Relaxed structures from a DFT study of these cases:
- an O vacancy with added F near the interface of amorphous Al2O3 on SnO(001)
- an O vacancy near the interface of amorphous Al2O3 on SnO(001)

They can include metastable forms and reference structures, such as a clean host or a free molecule. Learned potentials proposed many of the starting structures, and made any amorphous part.

A periodic cell (Al50O122Sn48, charge +2), relaxed in r2SCAN+rVV10:
220
Lattice="10.7281 0 0 0 10.7281 0 0 0 28.4067" pbc="T T T"
Sn 7.143 2.043 1.624
Sn 4.571 4.688 1.627
Sn 10.007 4.777 1.597
Sn 7.148 7.458 1.603
Sn 9.726 10.158 1.623
Sn 1.815 2.06 1.677
Sn 1.826 7.476 1.842
Sn 4.307 10.057 1.864
O 8.619 3.432 2.671
O 8.615 6.12 2.681
O 5.699 0.671 2.781
O 0.353 0.765 2.78
O 5.929 6.04 2.787
O 3.242 6.074 2.769
O 5.712 8.715 2.836
O 0.341 8.826 2.805
O 8.398 8.803 2.838
O 8.375 0.771 2.89
O 0.562 3.445 2.886
O 3.253 3.385 2.853
O 5.934 3.351 2.883
O 0.577 6.138 2.9
O 3.013 0.713 2.977
O 3.025 8.729 3.122
Sn 9.827 2.111 3.933
Sn 7.303 4.743 3.883
Sn 9.796 7.447 3.937
Sn 4.507 2.059 4.009
Sn 1.91 4.726 3.99
Sn 4.534 7.326 4.019
Sn 7.084 10.115 3.974
Sn 1.619 10.153 4.056
Sn 1.861 1.974 6.447
Sn 7.206 2.022 6.434
Sn 4.62 4.666 6.443
Sn 9.982 4.677 6.434
Sn 9.772 10.02 6.448
Sn 1.804 7.327 6.452
Sn 7.174 7.395 6.462
Sn 4.426 10.031 6.468
O 5.787 0.674 7.535
O 3.242 5.988 7.539
O 8.601 6.037 7.505
O 0.431 0.611 7.556
O 8.474 0.678 7.622
O 3.288 3.304 7.562
O 8.657 3.348 7.583
O 0.382 8.672 7.602
O 3.106 0.623 7.676
O 0.6 3.293 7.66
O 5.966 3.351 7.689
O 0.567 5.984 7.678
O 5.92 6.037 7.665
O 3.065 8.656 7.666
O 5.739 8.725 7.659
O 8.428 8.721 7.692
Sn 4.537 1.991 8.744
Sn 9.906 1.967 8.703
Sn 1.943 4.641 8.743
Sn 7.317 4.699 8.727
Sn 4.478 7.326 8.735
Sn 9.851 7.332 8.75
Sn 1.732 9.999 8.729
Sn 7.107 10.088 8.756
Sn 1.709 1.672 11.136
Sn 7.665 1.915 11.179
Sn 9.984 4.568 11.206
Sn 7.271 7.245 11.237
Sn 4.317 9.737 11.2
Sn 4.649 4.925 11.305
Sn 1.706 7.161 11.3
Sn 9.598 9.815 11.408
O 8.651 5.91 12.095
O 0.383 0.447 12.317
O 3.195 0.602 12.35
O 9.024 3.049 12.318
O 3.097 5.892 12.336
O 5.755 6.361 12.378
O 3.008 8.565 12.419
O 8.231 0.413 12.542
O 0.52 5.742 12.541
O 0.331 8.475 12.535
O 1.052 3.011 12.611
O 8.395 8.441 12.613
Sn 4.999 1.743 12.669
O 4.01 3.515 12.806
O 5.596 9.194 12.769
Sn 9.75 7.061 13.388
Sn 2.191 4.451 13.595
Sn 1.723 9.906 13.599
Sn 10.143 1.954 13.683
Sn 4.562 7.482 13.704
Sn 7.013 10.139 14.081
O 5.621 0.978 14.41
O 10.513 4.491 15.624
Al 10.386 6.511 15.862
O 1.5 6.27 16.072
Sn 4.542 2.801 16.184
Al 1.402 4.535 16.465
O 3.086 8.832 16.458
O 0.083 8.196 16.657
O 8.961 5.997 16.924
Al 1.866 7.751 16.936
O 2.647 3.473 17.104
Al 9.594 4.345 17.118
O 8.877 0.028 17.334
O 3.604 0.993 17.269
O 0.545 1.646 17.328
Al 3.862 9.961 17.496
O 8.623 2.968 17.606
Al 9.844 9.265 17.646
Al 2.16 1.914 17.832
O 5.643 3.793 17.792
Al 9.677 1.496 17.903
O 0.358 4.682 18.043
O 8.284 8.504 17.975
O 5.604 9.422 17.987
Al 7.317 10.176 18.178
Al 8.366 6.805 18.37
Al 7.026 2.906 18.493
O 4.361 6.623 18.473
O 6.676 1.191 18.712
O 1.735 7.16 18.652
O 6.736 6.562 18.811
Al 5.539 7.871 18.916
O 2.867 9.681 18.975
Al 5.694 5.117 19.073
O 10.671 9.414 19.231
Al 0.514 5.909 19.359
O 9.55 1.245 19.617
O 2.293 1.849 19.647
O 9.461 6.151 19.582
Al 3.229 6.174 19.717
O 7.071 4.1 19.794
Al 1.543 8.585 19.917
O 7.666 10.084 19.97
Al 2.924 0.224 20.186
O 1.914 4.992 20.154
Al 6.429 0.722 20.501
O 4.552 5.138 20.457
Al 9.503 10.04 20.482
O 4.556 0.546 20.733
O 5.685 8.346 20.664
Al 2.113 3.288 20.782
O 0.55 7.242 20.785
O 3.018 7.437 20.97
Al 9.968 1.998 21.104
O 1.847 9.917 21.189
O 8.917 8.424 21.314
O 6.265 2.281 21.383
Al 9.385 6.637 21.366
O 0.593 3.008 21.544
Al 7.207 8.96 21.546
Al 7.246 3.885 21.6
O 10.051 0.366 21.843
O 3.569 3.134 21.775
O 8.848 3.148 21.825
O 7.823 5.777 21.889
Al 4.473 7.909 21.92
Al 4.669 1.802 22.021
Al 1.422 6.389 22.123
O 6.854 10.645 22.117
Al 4.316 4.812 22.258
O 10.542 5.543 22.347
O 4.952 6.46 22.738
O 2.598 5.252 22.883
Al 2.076 9.395 22.851
Al 10.091 3.872 22.967
O 5.991 4.283 23.006
O 3.847 9.188 22.981
O 6.85 8.199 23.097
Al 6.696 6.309 23.164
O 1.465 7.776 23.277
Al 10.485 0.532 23.578
Al 7.367 0.564 23.648
O 4.389 1.059 23.577
O 10.492 2.265 23.901
O 1.352 10.582 23.871
O 7.259 2.233 24.12
O 8.928 10.628 24.133
O 9.073 4.361 24.355
Al 4.649 9.931 24.4
O 3.975 3.639 24.625
Al 2.626 4.785 24.637
Al 5.835 3.312 24.701
O 6.392 10.354 24.84
O 7.124 6.585 24.858
Al 6.904 8.397 24.926
Al 1.414 7.389 25.002
Al 3.71 1.786 25.122
O 1.028 4.266 25.159
O 5.107 8.354 25.262
O 2.863 6.384 25.429
Al 8.35 2.933 25.455
O 10.627 6.678 25.488
Al 0.464 2.509 25.572
O 2.071 1.811 25.715
Al 10.039 4.988 25.723
O 3.58 10.587 25.656
O 1.409 8.874 25.835
O 10.663 0.56 25.948
O 5.269 2.006 25.911
O 6.953 3.983 25.915
Al 9.07 10.55 25.932
Al 1.663 10.697 25.854
O 8.433 8.817 26.036
Al 4.289 7.17 26.325
O 8.002 1.156 26.409
Al 7.032 5.666 26.37
Al 6.297 0.711 26.452
O 9.83 3.277 26.452
Al 9.547 7.509 26.703
O 8.733 5.925 26.881
O 5.513 6.176 27.003
O 3.4 8.212 27.448
Al 3.86 9.966 27.445
Al 1.569 8.651 27.644
O 5.521 10.444 27.589
O 2.094 10.379 27.704
O 10.633 8.132 27.896

A periodic cell (Al50O122Sn48, charge +1, net moment 1 μB), relaxed in r2SCAN+rVV10:
220
Lattice="10.7281 0 0 0 10.7281 0 0 0 28.4067" pbc="T T T"
Sn 9.886 4.764 1.644
Sn 7.018 2.035 1.669
Sn 1.683 2.058 1.71
Sn 4.463 4.692 1.674
Sn 7.113 7.442 1.651
Sn 9.671 10.146 1.662
Sn 1.795 7.469 1.857
Sn 4.264 10.054 1.883
O 8.467 3.418 2.714
O 0.251 0.76 2.848
O 5.862 6.034 2.805
O 8.547 6.105 2.779
O 0.329 8.818 2.819
O 5.607 0.67 2.86
O 8.28 0.752 2.895
O 0.411 3.44 2.93
O 3.101 3.38 2.872
O 5.781 3.351 2.922
O 0.516 6.132 2.891
O 3.18 6.068 2.852
O 5.696 8.712 2.858
O 8.382 8.791 2.885
O 2.917 0.706 2.962
O 3.011 8.732 3.138
Sn 7.185 4.729 3.941
Sn 4.371 2.057 4.048
Sn 9.7 2.1 3.982
Sn 1.793 4.722 4.032
Sn 9.769 7.444 3.983
Sn 7.027 10.1 4.018
Sn 4.489 7.335 4.063
Sn 1.569 10.143 4.087
Sn 1.686 1.973 6.51
Sn 7.034 2.009 6.479
Sn 4.493 4.659 6.509
Sn 9.861 4.673 6.486
Sn 1.773 7.324 6.496
Sn 7.129 7.378 6.506
Sn 4.338 10.022 6.506
Sn 9.692 10.032 6.483
O 0.272 0.627 7.634
O 5.644 0.659 7.604
O 8.329 0.672 7.605
O 3.104 3.299 7.594
O 8.472 3.344 7.573
O 3.176 5.988 7.626
O 8.538 6.027 7.596
O 0.355 8.672 7.581
O 5.717 8.705 7.639
O 2.958 0.614 7.664
O 0.405 3.302 7.711
O 5.795 3.339 7.736
O 0.502 5.984 7.664
O 5.863 6.016 7.666
O 3.043 8.663 7.706
O 8.405 8.716 7.706
Sn 4.369 1.966 8.811
Sn 9.699 1.971 8.768
Sn 1.81 4.639 8.794
Sn 7.194 4.678 8.779
Sn 4.449 7.342 8.804
Sn 9.813 7.353 8.791
Sn 1.643 9.988 8.779
Sn 7.022 10.067 8.807
Sn 1.498 1.62 11.178
Sn 9.875 4.642 11.211
Sn 4.556 4.725 11.187
Sn 1.842 7.236 11.274
Sn 9.444 9.959 11.304
Sn 7.288 2.168 11.403
Sn 7.098 7.274 11.366
Sn 4.388 10.05 11.611
O 8.655 6.045 12.17
O 2.661 0.379 12.293
O 7.956 0.421 12.333
O 8.905 3.127 12.305
O 3.123 5.839 12.304
O 5.76 5.961 12.34
O 0.019 0.511 12.351
O 0.45 8.466 12.384
O 0.544 5.732 12.465
O 3.809 3.321 12.606
O 3.148 8.515 12.573
O 0.886 2.986 12.655
O 5.886 8.581 12.67
O 8.529 8.619 12.697
O 5.191 0.309 13.304
Sn 9.875 7.161 13.344
Sn 2.122 4.396 13.516
Sn 1.632 9.861 13.604
Sn 9.971 2.005 13.694
Sn 5.336 2.342 13.65
Sn 4.536 7.173 13.655
Sn 7.021 9.946 13.845
O 10.501 4.499 15.596
Al 10.422 6.501 15.822
Sn 4.576 4.244 16.003
O 1.53 6.208 16.051
O 3.137 8.748 16.431
Al 1.379 4.474 16.451
O 0.145 8.154 16.662
O 8.98 6.014 16.903
Al 1.913 7.677 16.922
O 2.76 3.531 17.047
Al 9.596 4.359 17.099
O 8.982 0.046 17.312
O 0.613 1.851 17.271
O 8.64 2.974 17.574
Al 9.931 9.27 17.619
Al 3.914 9.779 17.55
O 3.435 0.71 17.824
Al 2.248 2 17.841
O 5.739 3.948 17.755
Al 9.761 1.541 17.859
O 8.366 8.527 17.947
O 0.369 4.659 18.026
O 5.701 9.386 17.964
Al 7.398 10.185 18.15
Al 7.037 2.92 18.432
Al 8.43 6.835 18.36
O 4.452 6.587 18.503
O 1.804 7.074 18.638
O 6.738 1.204 18.682
O 6.82 6.615 18.883
Al 5.58 7.888 18.956
Al 5.785 5.168 19.127
O 3.121 9.314 19.088
O 0.043 9.418 19.193
Al 0.562 5.88 19.343
O 9.662 1.26 19.575
O 9.514 6.143 19.563
O 2.268 1.925 19.67
Al 3.273 6.137 19.714
O 7.11 4.075 19.784
Al 3.058 0.238 19.852
Al 1.644 8.546 19.919
O 7.737 10.105 19.946
O 1.951 4.966 20.157
Al 9.588 10.047 20.441
Al 6.474 0.736 20.466
O 4.61 5.127 20.482
O 4.612 0.562 20.644
O 5.727 8.357 20.69
Al 2.141 3.285 20.827
O 0.595 7.244 20.756
O 3.041 7.353 21.022
Al 10.028 2.01 21.076
O 1.935 9.979 21.077
Al 9.445 6.645 21.345
O 8.977 8.433 21.279
O 6.293 2.279 21.385
Al 7.269 8.973 21.531
O 0.619 3.033 21.601
Al 7.284 3.868 21.591
O 10.09 0.379 21.818
O 3.608 3.139 21.804
O 8.889 3.144 21.804
O 7.877 5.78 21.869
Al 4.504 7.9 21.923
Al 4.678 1.771 21.968
Al 1.496 6.421 22.097
O 6.896 10.652 22.093
Al 4.364 4.811 22.278
O 10.601 5.567 22.339
Al 2.13 9.469 22.747
O 5.01 6.467 22.754
Al 10.14 3.884 22.939
O 2.64 5.264 22.89
O 6.054 4.294 23.006
O 3.891 9.2 22.956
Al 6.761 6.316 23.15
O 6.936 8.207 23.088
O 1.513 7.837 23.229
Al 10.525 0.548 23.549
O 4.428 1.055 23.549
Al 7.411 0.575 23.619
O 1.397 10.606 23.831
O 10.503 2.273 23.916
O 7.314 2.241 24.106
O 8.973 10.638 24.115
O 9.126 4.381 24.333
Al 4.691 9.945 24.37
O 4.026 3.661 24.615
Al 2.669 4.804 24.635
Al 5.89 3.323 24.681
O 7.175 6.596 24.848
O 6.437 10.367 24.819
Al 1.462 7.43 24.946
Al 6.955 8.408 24.907
Al 3.757 1.8 25.086
O 1.079 4.276 25.169
O 5.155 8.369 25.245
Al 8.409 2.949 25.425
O 2.903 6.415 25.407
O 10.682 6.7 25.454
Al 0.505 2.518 25.567
O 3.625 10.596 25.633
O 2.118 1.822 25.685
Al 10.094 5.006 25.7
O 1.448 8.897 25.813
Al 1.71 10.711 25.819
O 10.712 0.569 25.945
O 5.315 2.013 25.881
O 7.007 3.992 25.9
Al 9.117 10.565 25.911
O 8.483 8.832 26.021
Al 4.335 7.185 26.306
Al 6.341 0.718 26.429
O 8.046 1.162 26.401
O 9.873 3.297 26.442
Al 7.082 5.676 26.355
Al 9.604 7.525 26.673
O 8.789 5.944 26.858
O 5.558 6.187 26.984
O 3.442 8.225 27.435
Al 3.902 9.981 27.418
Al 1.613 8.671 27.616
O 5.558 10.464 27.578
O 2.142 10.397 27.682
O 10.685 8.14 27.877

A periodic cell (Al50O122Sn48, charge +2), relaxed in HSE06+D3(BJ):
220
Lattice="10.7281 0 0 0 10.7281 0 0 0 28.4067" pbc="T T T"
Sn 9.99 4.758 1.647
Sn 7.14 2.038 1.675
Sn 1.801 2.076 1.72
Sn 4.572 4.718 1.671
Sn 7.142 7.448 1.654
Sn 9.71 10.139 1.677
Sn 1.809 7.507 1.866
Sn 4.292 10.089 1.883
O 8.615 3.407 2.732
O 8.611 6.093 2.731
O 5.678 0.685 2.823
O 0.339 0.763 2.8
O 3.235 6.121 2.788
O 5.687 8.734 2.843
O 8.361 0.744 2.931
O 0.559 3.445 2.941
O 3.252 3.424 2.884
O 5.935 3.364 2.912
O 0.578 6.144 2.905
O 5.924 6.055 2.852
O 0.323 8.822 2.859
O 8.377 8.775 2.897
O 3.001 0.747 3.01
O 3.005 8.771 3.131
Sn 7.293 4.738 3.93
Sn 4.497 2.085 4.036
Sn 9.823 2.092 3.975
Sn 1.905 4.752 4.011
Sn 4.516 7.362 4.037
Sn 9.791 7.43 3.973
Sn 7.059 10.107 4.005
Sn 1.613 10.169 4.082
Sn 1.857 1.994 6.487
Sn 7.207 2.039 6.477
Sn 9.966 4.648 6.465
Sn 4.606 4.715 6.482
Sn 1.794 7.342 6.467
Sn 7.157 7.407 6.477
Sn 9.759 10.015 6.474
Sn 4.418 10.096 6.485
O 8.583 6.018 7.497
O 0.418 0.603 7.565
O 5.787 0.718 7.575
O 8.657 3.334 7.647
O 3.279 3.358 7.59
O 3.227 6.039 7.589
O 0.366 8.657 7.618
O 5.724 8.777 7.648
O 3.096 0.668 7.714
O 8.466 0.666 7.652
O 0.597 3.274 7.715
O 5.972 3.408 7.695
O 0.557 5.961 7.67
O 5.902 6.098 7.704
O 3.053 8.705 7.651
O 8.408 8.705 7.713
Sn 9.902 1.947 8.741
Sn 7.303 4.728 8.745
Sn 9.835 7.31 8.742
Sn 4.466 7.402 8.739
Sn 1.721 10.013 8.729
Sn 4.543 2.037 8.779
Sn 1.927 4.659 8.752
Sn 7.095 10.09 8.768
Sn 1.862 1.721 11.213
Sn 9.905 4.528 11.229
Sn 4.6 4.913 11.206
Sn 1.715 7.214 11.237
Sn 7.231 7.266 11.263
Sn 9.756 9.824 11.263
Sn 4.339 9.975 11.325
Sn 7.436 1.939 11.399
O 8.665 5.978 12.099
O 0.503 0.391 12.24
O 3.107 5.97 12.302
O 8.504 0.398 12.392
O 8.907 3.079 12.409
O 5.754 6.269 12.361
O 2.983 8.658 12.363
O 3.813 3.458 12.531
O 0.523 5.731 12.512
O 0.298 8.438 12.487
O 0.945 3.021 12.555
O 3.21 0.643 12.654
O 8.345 8.49 12.697
O 5.626 9.102 12.686
O 6.08 1.249 12.864
Sn 9.754 7.079 13.386
Sn 2.074 4.519 13.49
Sn 10.097 1.872 13.61
Sn 4.502 7.414 13.609
Sn 1.676 9.867 13.616
Sn 7.172 10.097 13.748
Sn 4.422 1.939 13.771
O 10.447 4.475 15.655
Al 10.361 6.478 15.873
Sn 4.497 4.154 16.058
O 1.465 6.195 16.098
Al 1.292 4.472 16.539
O 3.113 8.691 16.477
O 0.082 8.153 16.677
O 8.921 5.998 16.94
Al 1.85 7.675 16.955
O 2.712 3.562 17.061
Al 9.536 4.345 17.157
O 8.934 0.034 17.342
O 3.473 0.801 17.292
O 0.568 1.884 17.307
Al 3.831 9.863 17.51
O 8.587 2.956 17.623
Al 9.866 9.252 17.661
Al 2.256 1.923 17.753
O 5.671 3.914 17.784
Al 9.726 1.525 17.9
O 8.296 8.516 17.962
O 5.626 9.394 17.99
O 0.301 4.672 18.081
Al 7.337 10.179 18.19
Al 8.378 6.829 18.392
Al 6.982 2.896 18.483
O 4.4 6.58 18.504
O 6.681 1.184 18.727
O 1.752 7.101 18.669
O 6.764 6.593 18.88
Al 5.539 7.878 18.946
O 2.92 9.538 19.029
Al 5.733 5.156 19.153
O 10.696 9.383 19.236
Al 0.517 5.891 19.392
O 9.62 1.216 19.603
O 2.321 1.843 19.602
O 9.466 6.157 19.59
Al 3.233 6.147 19.734
O 7.047 4.066 19.809
Al 1.577 8.549 19.936
O 7.685 10.081 19.975
Al 2.942 0.2 20.115
O 1.925 4.956 20.143
Al 6.421 0.704 20.504
O 4.555 5.126 20.486
Al 9.526 10.022 20.48
O 4.555 0.537 20.714
O 5.68 8.344 20.684
Al 2.121 3.251 20.757
O 0.563 7.223 20.791
O 3.019 7.401 20.991
Al 9.987 1.968 21.099
O 1.863 9.918 21.172
O 8.918 8.405 21.307
O 6.262 2.253 21.396
Al 9.382 6.62 21.371
O 0.599 2.992 21.519
Al 7.215 8.951 21.545
Al 7.245 3.845 21.616
O 10.053 0.345 21.842
O 3.564 3.116 21.77
O 8.855 3.122 21.801
O 7.828 5.751 21.89
Al 4.476 7.887 21.933
Al 4.656 1.78 22.006
Al 1.431 6.378 22.131
O 6.845 10.625 22.111
Al 4.311 4.789 22.274
O 10.549 5.525 22.329
O 4.959 6.439 22.745
Al 2.085 9.389 22.829
Al 10.097 3.851 22.936
O 2.601 5.243 22.89
O 5.992 4.263 23.001
O 3.85 9.169 22.981
O 6.857 8.181 23.087
Al 6.7 6.296 23.152
O 1.475 7.769 23.269
Al 10.486 0.516 23.582
Al 7.355 0.556 23.633
O 4.39 1.042 23.563
O 10.507 2.255 23.868
O 1.353 10.562 23.852
O 7.261 2.223 24.107
O 8.914 10.624 24.107
O 9.086 4.34 24.326
Al 4.65 9.919 24.39
O 3.977 3.628 24.607
Al 2.633 4.776 24.638
Al 5.836 3.295 24.686
O 7.126 6.575 24.84
O 6.39 10.343 24.827
Al 6.905 8.383 24.909
Al 1.429 7.379 24.99
Al 3.71 1.77 25.099
O 1.037 4.255 25.154
O 5.114 8.348 25.257
Al 8.352 2.927 25.429
O 2.873 6.373 25.428
Al 0.469 2.503 25.533
O 10.639 6.662 25.457
O 3.582 10.581 25.638
O 2.068 1.794 25.685
Al 10.046 4.974 25.692
O 1.425 8.861 25.819
Al 1.663 10.682 25.824
O 10.655 0.538 25.89
O 5.267 1.998 25.889
O 6.957 3.975 25.89
Al 9.057 10.537 25.896
O 8.44 8.803 26.006
Al 7.038 5.657 26.346
Al 4.299 7.168 26.323
Al 6.29 0.7 26.432
O 7.995 1.136 26.395
O 9.834 3.26 26.418
Al 9.562 7.496 26.666
O 8.745 5.915 26.844
O 5.527 6.174 26.985
O 3.406 8.209 27.445
Al 3.852 9.966 27.428
Al 1.572 8.65 27.629
O 5.504 10.457 27.579
O 2.091 10.376 27.676
O 10.644 8.114 27.859

A periodic cell (Al50O122Sn48, charge +1, net moment 1 μB), relaxed in HSE06+D3(BJ):
220
Lattice="10.7281 0 0 0 10.7281 0 0 0 28.4067" pbc="T T T"
Sn 9.946 4.698 1.645
Sn 1.744 2.009 1.714
Sn 7.087 1.981 1.681
Sn 4.537 4.642 1.669
Sn 7.127 7.391 1.656
Sn 9.675 10.088 1.673
Sn 1.8 7.434 1.837
Sn 4.273 10.018 1.879
O 8.557 3.356 2.729
O 8.59 6.043 2.741
O 5.637 0.62 2.836
O 0.29 0.703 2.814
O 3.218 6.038 2.785
O 5.904 5.988 2.828
O 5.675 8.666 2.843
O 0.313 8.76 2.822
O 8.313 0.693 2.928
O 3.195 3.344 2.866
O 5.875 3.3 2.927
O 0.5 3.385 2.938
O 0.56 6.082 2.885
O 8.367 8.726 2.898
O 2.951 0.666 2.985
O 2.996 8.693 3.119
Sn 7.251 4.679 3.935
Sn 4.438 2.011 4.037
Sn 9.771 2.036 3.98
Sn 1.865 4.684 4.003
Sn 4.492 7.288 4.032
Sn 9.784 7.377 3.966
Sn 7.032 10.046 4.013
Sn 1.584 10.091 4.07
Sn 1.784 1.905 6.482
Sn 7.135 1.966 6.471
Sn 4.558 4.609 6.475
Sn 9.92 4.586 6.461
Sn 1.765 7.253 6.466
Sn 7.128 7.334 6.472
Sn 4.37 9.987 6.484
Sn 9.713 9.951 6.471
O 8.552 5.96 7.498
O 0.352 0.53 7.581
O 5.718 0.625 7.56
O 8.398 0.607 7.623
O 3.213 3.245 7.569
O 8.583 3.277 7.612
O 3.196 5.927 7.571
O 0.337 8.584 7.594
O 5.695 8.675 7.643
O 3.029 0.558 7.68
O 0.523 3.205 7.699
O 5.9 3.311 7.714
O 0.524 5.89 7.664
O 5.873 5.998 7.664
O 3.023 8.597 7.658
O 8.381 8.646 7.699
Sn 9.821 1.887 8.741
Sn 7.255 4.652 8.743
Sn 9.804 7.247 8.742
Sn 4.439 7.283 8.741
Sn 1.674 9.922 8.725
Sn 4.472 1.932 8.773
Sn 1.879 4.564 8.752
Sn 7.049 10.014 8.765
Sn 1.767 1.635 11.146
Sn 1.691 7.056 11.217
Sn 4.282 9.827 11.203
Sn 9.649 9.756 11.246
Sn 9.86 4.458 11.252
Sn 7.172 7.193 11.28
Sn 4.607 4.713 11.361
Sn 7.314 1.921 11.501
O 8.618 5.912 12.113
O 0.391 0.338 12.202
O 3.064 5.802 12.312
O 2.97 8.501 12.28
O 8.407 0.341 12.38
O 3.108 0.481 12.383
O 8.87 3.015 12.434
O 5.714 6.199 12.408
O 0.28 8.366 12.394
O 0.476 5.657 12.51
O 0.917 2.931 12.559
O 8.335 8.444 12.644
O 5.594 9.047 12.623
O 3.787 3.311 12.719
O 6.041 1.203 13.005
Sn 9.741 7.041 13.359
Sn 2.045 4.396 13.537
Sn 1.672 9.799 13.499
Sn 10.07 1.786 13.605
Sn 4.458 7.381 13.614
Sn 7.079 10.066 13.746
Sn 4.278 1.673 13.932
O 10.478 4.527 15.654
Al 10.384 6.518 15.86
Sn 4.611 4.195 15.998
O 1.49 6.263 16.056
Al 1.373 4.528 16.474
O 3.086 8.81 16.463
O 0.102 8.2 16.663
Al 1.871 7.724 16.938
O 2.735 3.56 17.048
O 8.961 6.043 16.951
Al 9.598 4.395 17.166
O 8.956 0.086 17.344
O 0.582 1.883 17.324
O 8.634 3.019 17.643
Al 9.903 9.306 17.649
Al 3.883 9.818 17.587
O 5.733 4.013 17.793
O 3.39 0.741 17.882
Al 9.737 1.573 17.915
Al 2.22 2.051 17.87
O 8.34 8.568 17.973
O 5.682 9.436 17.983
O 0.375 4.721 18.062
Al 7.379 10.232 18.192
Al 8.411 6.879 18.397
Al 7.015 2.976 18.478
O 4.442 6.65 18.539
O 6.726 1.255 18.719
O 1.785 7.128 18.652
O 6.803 6.669 18.917
Al 5.566 7.943 18.986
O 3.12 9.351 19.126
Al 5.764 5.227 19.152
O 0.024 9.457 19.21
Al 0.551 5.942 19.374
O 9.65 1.272 19.623
O 9.504 6.196 19.59
O 2.258 1.989 19.695
Al 3.26 6.194 19.737
O 7.082 4.131 19.823
Al 3.046 0.293 19.861
Al 1.635 8.597 19.938
O 7.717 10.148 19.976
O 1.935 5.034 20.195
Al 6.452 0.781 20.495
O 4.583 5.173 20.494
Al 9.579 10.095 20.465
O 4.594 0.621 20.662
O 5.715 8.412 20.711
Al 2.128 3.344 20.847
O 0.586 7.299 20.771
O 3.028 7.403 21.043
Al 10.02 2.036 21.117
O 1.922 10.028 21.085
O 8.962 8.479 21.295
O 6.281 2.32 21.411
Al 9.433 6.694 21.366
Al 7.258 9.024 21.545
O 0.601 3.087 21.602
Al 7.27 3.909 21.617
O 3.594 3.189 21.82
O 8.876 3.183 21.81
O 10.088 0.409 21.85
O 7.875 5.823 21.895
Al 4.494 7.947 21.936
Al 4.662 1.824 21.982
Al 1.493 6.461 22.095
O 6.872 10.695 22.109
Al 4.353 4.859 22.284
O 10.594 5.614 22.34
Al 2.12 9.505 22.748
O 5.004 6.511 22.754
Al 10.129 3.931 22.928
O 2.635 5.311 22.9
O 6.035 4.339 23.015
O 3.878 9.244 22.964
O 6.921 8.253 23.093
Al 6.748 6.368 23.151
O 1.508 7.874 23.229
Al 7.384 0.623 23.629
Al 10.513 0.581 23.585
O 4.417 1.101 23.556
O 1.389 10.639 23.83
O 10.495 2.315 23.901
O 7.297 2.287 24.112
O 8.941 10.682 24.11
O 9.123 4.419 24.326
Al 4.677 9.991 24.371
O 4.011 3.697 24.625
Al 2.663 4.844 24.636
Al 5.873 3.363 24.685
O 7.161 6.646 24.845
O 6.419 10.41 24.826
Al 1.459 7.462 24.938
Al 6.94 8.453 24.905
Al 3.743 1.839 25.09
O 1.073 4.315 25.167
O 5.145 8.417 25.246
Al 8.398 2.999 25.412
O 2.897 6.451 25.408
O 10.679 6.733 25.44
Al 0.497 2.566 25.541
O 3.613 10.642 25.631
O 2.099 1.855 25.678
Al 10.088 5.043 25.687
Al 1.698 0.015 25.802
O 1.448 8.929 25.798
O 10.69 0.592 25.895
O 5.3 2.059 25.884
O 6.997 4.039 25.891
Al 9.087 10.602 25.896
O 8.474 8.869 26.011
Al 7.074 5.722 26.343
Al 4.328 7.227 26.299
Al 6.321 0.762 26.431
O 8.027 1.194 26.404
O 9.866 3.331 26.423
Al 9.602 7.562 26.65
O 8.785 5.983 26.84
O 5.552 6.232 26.972
O 3.43 8.261 27.426
Al 3.883 10.017 27.411
Al 1.606 8.702 27.594
O 5.525 10.525 27.581
O 2.123 10.426 27.668
O 10.684 8.169 27.852
